Computed values

## stillwellite-type BaBAsO5
DFT (r2SCAN) results
one-dimensional r.m.s. amplitude of vibration of barium atoms at 0 K: 0.038 angstrom
one-dimensional r.m.s. amplitude of vibration of boron atoms at 0 K: 0.052 angstrom
one-dimensional r.m.s. amplitude of vibration of arsenic atoms at 0 K: 0.036 angstrom
one-dimensional r.m.s. amplitude of vibration of oxygen atoms at 0 K: 0.062 angstrom

## zinc-blende CdS (space group F-43m)
DFT (r2SCAN) results
one-dimensional r.m.s. amplitude of vibration of cadmium atoms at 0 K: 0.047 angstrom
one-dimensional r.m.s. amplitude of vibration of sulfur atoms at 0 K: 0.053 angstrom

## Nb4Ni4Si7 (space group I4/mmm)
DFT (r2SCAN) results
one-dimensional r.m.s. amplitude of vibration of niobium atoms at 0 K: 0.033 angstrom
one-dimensional r.m.s. amplitude of vibration of nickel atoms at 0 K: 0.039 angstrom
one-dimensional r.m.s. amplitude of vibration of silicon atoms at 0 K: 0.046 angstrom

## orthorhombic LaBiAl2O6 (space group Imm2)
DFT (r2SCAN) results
one-dimensional r.m.s. amplitude of vibration of lanthanum atoms at 0 K: 0.033 angstrom
one-dimensional r.m.s. amplitude of vibration of bismuth atoms at 0 K: 0.031 angstrom
one-dimensional r.m.s. amplitude of vibration of aluminum atoms at 0 K: 0.042 angstrom
one-dimensional r.m.s. amplitude of vibration of oxygen atoms at 0 K: 0.055 angstrom

## tetragonal BaAu2O4 (space group I41/a)
DFT (r2SCAN) results
one-dimensional r.m.s. amplitude of vibration of barium atoms at 0 K: 0.037 angstrom
one-dimensional r.m.s. amplitude of vibration of gold atoms at 0 K: 0.029 angstrom
one-dimensional r.m.s. amplitude of vibration of oxygen atoms at 0 K: 0.056 angstrom

## Cs2Li14Pb3O14 (space group Immm)
DFT (r2SCAN) results
one-dimensional r.m.s. amplitude of vibration of cesium atoms at 0 K: 0.043 angstrom
one-dimensional r.m.s. amplitude of vibration of lithium atoms at 0 K: 0.081 angstrom
one-dimensional r.m.s. amplitude of vibration of lead atoms at 0 K: 0.028 angstrom
one-dimensional r.m.s. amplitude of vibration of oxygen atoms at 0 K: 0.058 angstrom

## rhombohedral TlNdSe2 (space group R-3m)
r2SCAN+rVV10 results
one-dimensional r.m.s. amplitude of vibration of thallium atoms at 0 K: 0.045 angstrom
one-dimensional r.m.s. amplitude of vibration of neodymium atoms at 0 K: 0.037 angstrom
one-dimensional r.m.s. amplitude of vibration of selenium atoms at 0 K: 0.044 angstrom

## MnPS3 (space group P-31m)
r2SCAN+rVV10 results
one-dimensional r.m.s. amplitude of vibration of manganese atoms at 0 K: 0.053 angstrom
one-dimensional r.m.s. amplitude of vibration of phosphorus atoms at 0 K: 0.046 angstrom
one-dimensional r.m.s. amplitude of vibration of sulfur atoms at 0 K: 0.054 angstrom

## orthorhombic GaAsO4 (space group C2221)
DFT (r2SCAN) results
one-dimensional r.m.s. amplitude of vibration of gallium atoms at 0 K: 0.042 angstrom
one-dimensional r.m.s. amplitude of vibration of arsenic atoms at 0 K: 0.039 angstrom
one-dimensional r.m.s. amplitude of vibration of oxygen atoms at 0 K: 0.064 angstrom

## cubic Cs2NiF6 (space group Fm-3m)
r2SCAN+U results
one-dimensional r.m.s. amplitude of vibration of cesium atoms at 0 K: 0.048 angstrom
one-dimensional r.m.s. amplitude of vibration of nickel atoms at 0 K: 0.045 angstrom
one-dimensional r.m.s. amplitude of vibration of fluorine atoms at 0 K: 0.070 angstrom

## CuInSnS4 thiospinel (space group Imma)
DFT (r2SCAN) results
one-dimensional r.m.s. amplitude of vibration of copper atoms at 0 K: 0.053 angstrom
one-dimensional r.m.s. amplitude of vibration of indium atoms at 0 K: 0.040 angstrom
one-dimensional r.m.s. amplitude of vibration of tin atoms at 0 K: 0.038 angstrom
one-dimensional r.m.s. amplitude of vibration of sulfur atoms at 0 K: 0.049 angstrom

## ZnRh2O4 (space group Fd-3m)
DFT (r2SCAN) results
one-dimensional r.m.s. amplitude of vibration of zinc atoms at 0 K: 0.040 angstrom
one-dimensional r.m.s. amplitude of vibration of rhodium atoms at 0 K: 0.029 angstrom
one-dimensional r.m.s. amplitude of vibration of oxygen atoms at 0 K: 0.049 angstrom

## KNaNdTaO5 (space group P4/nmm)
DFT (r2SCAN) results
one-dimensional r.m.s. amplitude of vibration of potassium atoms at 0 K: 0.069 angstrom
one-dimensional r.m.s. amplitude of vibration of sodium atoms at 0 K: 0.058 angstrom
one-dimensional r.m.s. amplitude of vibration of neodymium atoms at 0 K: 0.033 angstrom
one-dimensional r.m.s. amplitude of vibration of tantalum atoms at 0 K: 0.029 angstrom
one-dimensional r.m.s. amplitude of vibration of oxygen atoms at 0 K: 0.059 angstrom

## Ca3Mo2O7 (space group Cc)
r2SCAN+U results
one-dimensional r.m.s. amplitude of vibration of calcium atoms at 0 K: 0.048 angstrom
one-dimensional r.m.s. amplitude of vibration of molybdenum atoms at 0 K: 0.031 angstrom
one-dimensional r.m.s. amplitude of vibration of oxygen atoms at 0 K: 0.057 angstrom

## KLuO2 (space group R-3m)
DFT (r2SCAN) results
one-dimensional r.m.s. amplitude of vibration of potassium atoms at 0 K: 0.055 angstrom
one-dimensional r.m.s. amplitude of vibration of lutetium atoms at 0 K: 0.029 angstrom
one-dimensional r.m.s. amplitude of vibration of oxygen atoms at 0 K: 0.055 angstrom

## SrSi2B2O8 (space group Pnma)
DFT (r2SCAN) results
one-dimensional r.m.s. amplitude of vibration of strontium atoms at 0 K: 0.040 angstrom
one-dimensional r.m.s. amplitude of vibration of silicon atoms at 0 K: 0.039 angstrom
one-dimensional r.m.s. amplitude of vibration of boron atoms at 0 K: 0.050 angstrom
one-dimensional r.m.s. amplitude of vibration of oxygen atoms at 0 K: 0.055 angstrom

## L21 Co2TiGa
DFT (r2SCAN) results
one-dimensional r.m.s. amplitude of vibration of cobalt atoms at 0 K: 0.039 angstrom
one-dimensional r.m.s. amplitude of vibration of titanium atoms at 0 K: 0.038 angstrom
one-dimensional r.m.s. amplitude of vibration of gallium atoms at 0 K: 0.037 angstrom

## tetragonal MnFeS2 (space group P-4m2)
r2SCAN+rVV10 results
one-dimensional r.m.s. amplitude of vibration of manganese atoms at 0 K: 0.050 angstrom
one-dimensional r.m.s. amplitude of vibration of iron atoms at 0 K: 0.050 angstrom
one-dimensional r.m.s. amplitude of vibration of sulfur atoms at 0 K: 0.054 angstrom

## Ba7Ga(BO3)6 (space group R-3)
DFT (r2SCAN) results
one-dimensional r.m.s. amplitude of vibration of barium atoms at 0 K: 0.040 angstrom
one-dimensional r.m.s. amplitude of vibration of gallium atoms at 0 K: 0.040 angstrom
one-dimensional r.m.s. amplitude of vibration of boron atoms at 0 K: 0.055 angstrom
one-dimensional r.m.s. amplitude of vibration of oxygen atoms at 0 K: 0.063 angstrom

## tetragonal AlCrSbO6 (space group P42nm)
r2SCAN+U results
one-dimensional r.m.s. amplitude of vibration of aluminum atoms at 0 K: 0.043 angstrom
one-dimensional r.m.s. amplitude of vibration of chromium atoms at 0 K: 0.034 angstrom
one-dimensional r.m.s. amplitude of vibration of antimony atoms at 0 K: 0.028 angstrom
one-dimensional r.m.s. amplitude of vibration of oxygen atoms at 0 K: 0.051 angstrom

## rhombohedral Mn3Fe3Si2 (space group R3m)
DFT (r2SCAN) results
one-dimensional r.m.s. amplitude of vibration of manganese atoms at 0 K: 0.041 angstrom
one-dimensional r.m.s. amplitude of vibration of iron atoms at 0 K: 0.041 angstrom
one-dimensional r.m.s. amplitude of vibration of silicon atoms at 0 K: 0.050 angstrom

## monoclinic MnVP2O7 (space group C2)
r2SCAN+U results
one-dimensional r.m.s. amplitude of vibration of manganese atoms at 0 K: 0.047 angstrom
one-dimensional r.m.s. amplitude of vibration of vanadium atoms at 0 K: 0.041 angstrom
one-dimensional r.m.s. amplitude of vibration of phosphorus atoms at 0 K: 0.039 angstrom
one-dimensional r.m.s. amplitude of vibration of oxygen atoms at 0 K: 0.059 angstrom

## tetragonal ordered Hf0.75Zr0.25O2 (space group I-42m)
DFT (r2SCAN) results
one-dimensional r.m.s. amplitude of vibration of hafnium atoms at 0 K: 0.029 angstrom
one-dimensional r.m.s. amplitude of vibration of zirconium atoms at 0 K: 0.033 angstrom
one-dimensional r.m.s. amplitude of vibration of oxygen atoms at 0 K: 0.055 angstrom

## hexagonal Tb3CuSiS7 (space group P63)
DFT (r2SCAN) results
one-dimensional r.m.s. amplitude of vibration of terbium atoms at 0 K: 0.035 angstrom
one-dimensional r.m.s. amplitude of vibration of copper atoms at 0 K: 0.048 angstrom
one-dimensional r.m.s. amplitude of vibration of silicon atoms at 0 K: 0.046 angstrom
one-dimensional r.m.s. amplitude of vibration of sulfur atoms at 0 K: 0.050 angstrom

## LiSrAlF6 (LiSAF)
DFT (r2SCAN) results
one-dimensional r.m.s. amplitude of vibration of lithium atoms at 0 K: 0.086 angstrom
one-dimensional r.m.s. amplitude of vibration of strontium atoms at 0 K: 0.043 angstrom
one-dimensional r.m.s. amplitude of vibration of aluminum atoms at 0 K: 0.047 angstrom
one-dimensional r.m.s. amplitude of vibration of fluorine atoms at 0 K: 0.066 angstrom

## tetragonal GdSF (space group P4/nmm)
DFT (r2SCAN) results
one-dimensional r.m.s. amplitude of vibration of gadolinium atoms at 0 K: 0.032 angstrom
one-dimensional r.m.s. amplitude of vibration of sulfur atoms at 0 K: 0.048 angstrom
one-dimensional r.m.s. amplitude of vibration of fluorine atoms at 0 K: 0.060 angstrom

## KNaPrNbO5 (space group P4/nmm)
DFT (r2SCAN) results
one-dimensional r.m.s. amplitude of vibration of potassium atoms at 0 K: 0.070 angstrom
one-dimensional r.m.s. amplitude of vibration of sodium atoms at 0 K: 0.059 angstrom
one-dimensional r.m.s. amplitude of vibration of praseodymium atoms at 0 K: 0.033 angstrom
one-dimensional r.m.s. amplitude of vibration of niobium atoms at 0 K: 0.033 angstrom
one-dimensional r.m.s. amplitude of vibration of oxygen atoms at 0 K: 0.060 angstrom

## hexagonal Sr2CuZn2P3 (space group P63/mmc)
DFT (r2SCAN) results
one-dimensional r.m.s. amplitude of vibration of strontium atoms at 0 K: 0.041 angstrom
one-dimensional r.m.s. amplitude of vibration of copper atoms at 0 K: 0.045 angstrom
one-dimensional r.m.s. amplitude of vibration of zinc atoms at 0 K: 0.047 angstrom
one-dimensional r.m.s. amplitude of vibration of phosphorus atoms at 0 K: 0.050 angstrom

## trigonal ordered Mg0.5Hg0.5S (space group P3m1)
DFT (r2SCAN) results
one-dimensional r.m.s. amplitude of vibration of magnesium atoms at 0 K: 0.061 angstrom
one-dimensional r.m.s. amplitude of vibration of mercury atoms at 0 K: 0.047 angstrom
one-dimensional r.m.s. amplitude of vibration of sulfur atoms at 0 K: 0.055 angstrom

## tetragonal BaZn2Sn2O7 (space group I4/mmm)
DFT (r2SCAN) results
one-dimensional r.m.s. amplitude of vibration of barium atoms at 0 K: 0.036 angstrom
one-dimensional r.m.s. amplitude of vibration of zinc atoms at 0 K: 0.043 angstrom
one-dimensional r.m.s. amplitude of vibration of tin atoms at 0 K: 0.029 angstrom
one-dimensional r.m.s. amplitude of vibration of oxygen atoms at 0 K: 0.060 angstrom

## monoclinic Rb2Se2O7 (space group C2/c)
DFT (r2SCAN) results
one-dimensional r.m.s. amplitude of vibration of rubidium atoms at 0 K: 0.055 angstrom
one-dimensional r.m.s. amplitude of vibration of selenium atoms at 0 K: 0.045 angstrom
one-dimensional r.m.s. amplitude of vibration of oxygen atoms at 0 K: 0.076 angstrom

## LiNdSn (space group P63mc)
DFT (r2SCAN) results
one-dimensional r.m.s. amplitude of vibration of lithium atoms at 0 K: 0.095 angstrom
one-dimensional r.m.s. amplitude of vibration of neodymium atoms at 0 K: 0.038 angstrom
one-dimensional r.m.s. amplitude of vibration of tin atoms at 0 K: 0.039 angstrom